Simulation summary

Calculations on diamond (carbon) (+2% biaxial strain parallel to (110)) with GFN1-xTB (tight binding) yield a strain energy of 18.45 meV per atom and an avg. in-plane stress (+ = tension) of 25.66 GPa.
Calculations on La2TiO5 [Pnma] (+2% biaxial strain in the (001) plane, other dimensions held) with PET-MAD-S 1.6 (machine-learned potential) yield a strain energy of 9.049 meV per atom and an avg. in-plane stress (+ = tension) of 4.398 GPa.
With PBEsol, we obtain for insoluble anhydrite (calcium sulphate) (-1.5% biaxial strain parallel to (010)) a strain energy of 3.168 meV per atom and an avg. in-plane stress (+ = tension) of -2.321 GPa.
With MACE-MPA-0 (machine-learned potential), we obtain for HfZrNi2Sn2 [#160] (+4.5% biaxial strain parallel to (11-20)) a strain energy of 50.40 meV per atom and an avg. in-plane stress (+ = tension) of 8.581 GPa.
With PBEsol, we obtain for AgIn [#12] (+3% biaxial strain parallel to (001)) (remark: doubtful) a strain energy of 9.369 meV per atom.
Calculations on TiRuO3 [R3c] (-3% biaxial strain in the (0001) plane) with r²SCAN yield a strain energy of 11.89 meV per atom and an avg. in-plane stress (+ = tension) of -6.522 GPa.
Calculations on nickel trialuminide [#166] (uniaxial strain ∥ [0001]: +0.75%) with EAM (force field) (remark: doubtful: it relaxed to a cell whose proportions differ from the given one's by over 8%) yield a strain energy of 0.361 meV per atom and an axial stress under uniaxial loading (tensile positive) of 1.074 GPa.
Calculations on La2Au3Sb [#25] (+1% biaxial strain parallel to (001)) with PET-MAD-S 1.6 (machine-learned potential) yield a strain energy of 1.253 meV per atom and an avg. in-plane stress (+ = tension) of 0.771 GPa.